Calculated properties

With ωB97M-V//ωB97X-D3(BJ), we obtain for the gas-phase dissociative electron attachment e⁻ + NHCl → NH + Cl⁻ (remark: not checked against measurements) a thermochemical threshold energy at 0 K of -0.90 eV. Calculations on the P⁻ + I channel of DEA to gaseous PI with B2GP-PLYP-D3(BJ)//ωB97X-D3(BJ) (remark: not checked against measurements) yield a thermochemical threshold energy at 0 K of 1.46 eV. With CCSD(T)//ωB97X-D3(BJ), we obtain for electron-impact cracking of POCl gas to PO⁺ + Cl + 2e⁻ (remark: not checked against measurements) a thermochemical threshold energy at 0 K of 12.05 eV. Calculations on the gas-phase dissociative electron attachment e⁻ + GeMe3(NMe2) → GeMe2(NMe2) + CH3⁻ with B2GP-PLYP-D3(BJ)//ωB97X-D3(BJ) (remark: not checked against measurements) yield a thermochemical threshold energy at 0 K of 3.29 eV. With r²SCAN-D4//ωB97X-D3(BJ), we obtain for electron-impact ion-pair formation from gas-phase RhBr(CO) producing RhBr⁻ and CO⁺ (remark: not checked against measurements) a thermochemical threshold energy at 0 K of 14.44 eV. With CCSD(T)//ωB97X-D3(BJ), we obtain for the gas-phase dissociative ionization e⁻ + InH3(OMe2) → InH2(OMe2) + H⁺ + 2 e⁻ (remark: not checked against measurements) a thermochemical threshold energy at 0 K of 16.75 eV. With B2GP-PLYP-D3(BJ)//ωB97X-D3(BJ), we obtain for the gas-phase dissociative electron attachment e⁻ + SnMe3 → SnMe2 + CH3⁻ (remark: not checked against measurements) a thermochemical threshold energy at 0 K of 1.62 eV. Calculations on the gas-phase dissociative ionization e⁻ + Ag(CNMe) → Ag⁺ + CNMe + 2 e⁻ (CNMe: methyl isocyanide) with ωB97M-V//ωB97X-D3(BJ) (remark: not checked against measurements) yield a thermochemical threshold energy at 0 K of 7.51 eV.